DFT results

Q: What does ωB97M-V//r²SCAN+rVV10 give for the reaction O-Ru(C5H5)* + H2 → O-RuH* + CpH (co-reactant's ligand exchange; following O-H* + RuCp2 → O-Ru(C5H5)* + CpH; the grafted Ru is bonded to one O and one OH of the surface) on α-cristobalite SiO2(101) surface with a single-silanol density of 4.9 nm⁻² (1.63 nm² cell) (remark: not checked against measurements)?
A: The adsorption energy before reaction (negative if bound) is -0.39 eV, the reaction energy (from the separated reactants to the separated products) is 2.83 eV, the reaction energy (from the separated reactants to the separated products, at the best site found) is 2.56 eV, the reaction energy (from the separated reactants to the adsorbed products, before desorption) is 0.36 eV and the desorption energy of the gaseous product is 2.47 eV.

Task: estimate the HSE06-D3(BJ)//r²SCAN+rVV10 with a ωB97M-V cluster correction result for the reaction SiHCl3(g) → SiHCl2* + Cl* (dissociative adsorption) at the two atoms of one dimer (bare Si and bare Si) on otherwise Cl-covered Si(001)-2×1 (2.36 nm² cell) (remark: not checked against measurements).
Answer: adsorption energy before reaction (negative if bound) -0.76 eV and reaction energy (from the separated reactants to the product) -2.24 eV

Q: What does RPBE//r²SCAN+rVV10 give for the etch step CHF3(g) → CHF2 (on 2 Co) + F (on 3 Co) (CHF3 breaking its C-F bond) on pristine Co(0001) surface (0.84 nm² cell) (remark: not checked against measurements)?
A: The adsorption energy before reaction (negative if bound) is 0.16 eV and the reaction energy (from the separated reactants to the product) is 0.55 eV.

Task: estimate the r²SCAN+rVV10 result for the reaction C2H4(g) → C2H4* (addition to dangling bonds; one C atom bonds to each site) at the two atoms of one dimer (bare Ge and bare Ge) on 2×1-reconstructed clean Si(001) (2.36 nm² cell) (remark: not checked against measurements).
Answer: adsorption energy before reaction (negative if bound) -0.83 eV and reaction energy (from the separated reactants to the product) -1.46 eV

Q: What does HSE06-D3(BJ)//r²SCAN+rVV10 give for the reaction SiCl2(g) + H* → SiHCl2* (insertion in a surface bond) at a surface Si atom on H/Si(001)-(2×1) with one subsurface C atom under the active site (2.36 nm² cell) (remark: not checked against measurements)?
A: The adsorption energy before reaction (negative if bound) is -0.87 eV and the reaction energy (from the separated reactants to the product) is -2.08 eV.

Task: estimate the r²SCAN+rVV10 result for the ligand transfer O* + SO2Cl2 → O-SO2Cl* + Cl*, which hands Cl to a top Hf atom (originally bonded to 5 O) on clean a-HfO2 (1.19 nm² cell) (remark: not checked against measurements; one patch of a glass that a learned potential made).
Answer: adsorption energy before reaction (negative if bound) -1.01 eV, reaction energy (from the separated reactants to the product) -3.15 eV and reaction energy (from the separated reactants to the product, at the best site found) -3.98 eV

Q: What does rev-vdW-DF2//r²SCAN+rVV10 give for the reaction N-H* + AlEt3 → N-AlEt2* + C2H6 (first ligand exchange) on NH2/NH-terminated β-Si3N4(0001) (6.0 NH2 nm⁻², 6.0 NH nm⁻²) (1.50 nm² cell) (remark: not checked against measurements)?
A: The adsorption energy before reaction (negative if bound) is -1.42 eV, the reaction energy (from the separated reactants to the separated products) is -1.32 eV, the reaction energy (from the separated reactants to the separated products, at the best site found) is -1.81 eV, the reaction energy (from the separated reactants to the adsorbed products, before desorption) is -1.56 eV and the desorption energy of the gaseous product is 0.25 eV.

Task: estimate the HSE06-D3(BJ)//r²SCAN+rVV10 with a ωB97M-V cluster correction result for the etch step (*Ge)3GeH + HF(g) → (*Ge)3GeF + H2(g) (HF replacing H) on hydrogen-terminated germanium (111) with one Ge-H bond per top-layer atom (1.25 nm² cell) (remark: not checked against measurements).
Answer: adsorption energy before reaction (negative if bound) -0.11 eV, reaction energy (from the separated reactants to the separated products) -0.31 eV, reaction energy (from the separated reactants to the adsorbed products, before desorption) -0.37 eV and desorption energy of the gaseous product 0.06 eV

Q: What does r²SCAN+rVV10 give for the etch step NF3(g) → F (on 1 Al) + NF2 (on 1 O) (NF3 breaking its N-F bond) on bare α-Al2O3(0001) (1.37 nm² cell) (remark: not checked against measurements)?
A: The adsorption energy before reaction (negative if bound) is -0.60 eV and the reaction energy (from the separated reactants to the product) is -2.00 eV.

Q: What does HSE06-D3(BJ)//r²SCAN+rVV10 give for the reaction AlCl3(g) + H* → AlCl2* + HCl(g) (exchange with a surface group; the molecule's Cl atom bonds to the surface group's H atom, and the rest of the molecule stays on the surface) at a surface Al atom on H-covered AlN(0001) (H on three top atoms in four, 1.00 nm² cell) (remark: not checked against measurements)?
A: The adsorption energy before reaction (negative if bound) is -3.33 eV, the reaction energy (from the separated reactants to the separated products) is -0.76 eV, the reaction energy (from the separated reactants to the adsorbed products, before desorption) is -1.11 eV and the desorption energy of the gaseous product is 0.35 eV.

Q: What does HSE06-D3(BJ)//r²SCAN+rVV10 give for the reaction NH3(g) + CH3* → NH2* + CH4(g) (exchange with a surface group; the molecule's H atom bonds to the surface group's C atom, and the rest of the molecule stays on the surface) at a surface Ga atom on otherwise hydrogen-covered (0001) face of GaN subjected to +1.5% strain parallel to the surface (H on three top atoms in four, a neighbouring Ga bears H, 1.08 nm² cell) (remark: not checked against measurements)?
A: The adsorption energy before reaction (negative if bound) is -1.93 eV, the reaction energy (from the separated reactants to the separated products) is -0.59 eV, the reaction energy (from the separated reactants to the adsorbed products, before desorption) is -0.62 eV and the desorption energy of the gaseous product is 0.03 eV.

Task: estimate the HSE06-D3(BJ)//r²SCAN+rVV10 result for the ligand transfer F* + SiCl4 → Cl* + SiFCl3, which hands Cl to a top Al atom (originally bonded to 6 F) on (01-12) surface of α-AlF3 at its hexacoordinate site (1.92 nm² cell) (remark: not checked against measurements).
Answer: adsorption energy before reaction (negative if bound) -0.64 eV, reaction energy (from the separated reactants to the separated products) -0.19 eV, reaction energy (from the separated reactants to the adsorbed products, before desorption) -1.18 eV and desorption energy of the gaseous product 1.00 eV

Task: estimate the RPBE//r²SCAN+rVV10 result for the reaction NH3(g) + CH3* → NH2* + CH4(g) (exchange with a surface group; the molecule's H atom bonds to the surface group's C atom, and the rest of the molecule stays on the surface) at a surface Al atom next to N on otherwise uncovered (10-10) surface of GaN (a neighbouring N bears H, 1.32 nm² cell) (remark: not checked against measurements).
Answer: adsorption energy before reaction (negative if bound) -1.04 eV, reaction energy (from the separated reactants to the separated products) -0.84 eV, reaction energy (from the separated reactants to the adsorbed products, before desorption) -0.72 eV and desorption energy of the gaseous product -0.13 eV

Task: estimate the HSE06-D3(BJ)//r²SCAN+rVV10 result for the reaction HfCl4 → HfCl3* + Cl* (dissociative adsorption) on bare hexagonal La2O3(0001) (1.20 nm² cell) (remark: not checked against measurements).
Answer: adsorption energy before reaction (negative if bound) -3.34 eV, reaction energy (from the separated reactants to the product) -2.69 eV and reaction energy (from the separated reactants to the product, at the best site found) -3.61 eV

Q: What does rev-vdW-DF2//r²SCAN+rVV10 give for the etch step NF3(g) → F (on 1 Ti) + NF2 (on 1 Ti) (NF3 breaking its N-F bond) on adsorbate-free TiC(100) (1.21 nm² cell) (remark: not checked against measurements)?
A: The adsorption energy before reaction (negative if bound) is -0.32 eV.

Q: What does r²SCAN+rVV10 give for the reaction MoO2Cl2 → MoO2Cl* + Cl* (dissociative adsorption) on clean (001) facet of monoclinic WO3 (1.08 nm² cell) (remark: not checked against measurements)?
A: The adsorption energy before reaction (negative if bound) is -1.22 eV and the reaction energy (from the separated reactants to the product) is -0.93 eV.

Q: What does RPBE//r²SCAN+rVV10 give for the ligand transfer F* + SiCl4 → Cl* + SiFCl3, which hands Cl to the added Hf atom (originally bonded to 6 F) on HfF4(100) surface with one added formula unit of HfF4 (1.52 nm² cell) (remark: not checked against measurements)?
A: The adsorption energy before reaction (negative if bound) is 0.74 eV, the reaction energy (from the separated reactants to the separated products) is 0.07 eV, the reaction energy (from the separated reactants to the adsorbed products, before desorption) is 0.31 eV, the desorption energy of the gaseous product is -0.25 eV and the reaction energy (from the separated reactants to the separated products, in the surface's lowest form found) is -0.13 eV.

Task: estimate the RPBE//r²SCAN+rVV10 result for the etch step SF6(g) → 5 F (each on 3 Nb) + SF (on 3 Nb) (SF6 breaking its S-F bond) on pristine Nb(110) surface (1.23 nm² cell) (remark: not checked against measurements).
Answer: adsorption energy before reaction (negative if bound) 0.16 eV and reaction energy (from the separated reactants to the product) -13.61 eV

Q: What does r²SCAN+rVV10 give for the reaction H2(g) + CH3* → H* + CH4(g) (exchange with a surface group; the molecule's H atom bonds to the surface group's C atom, and the rest of the molecule stays on the surface) at a surface Ga atom on otherwise uncovered (110) surface of GaAs (a neighbouring As bears H, 1.35 nm² cell) (remark: not checked against measurements)?
A: The adsorption energy before reaction (negative if bound) is -0.08 eV, the reaction energy (from the separated reactants to the separated products) is -0.02 eV, the reaction energy (from the separated reactants to the adsorbed products, before desorption) is -0.24 eV and the desorption energy of the gaseous product is 0.21 eV.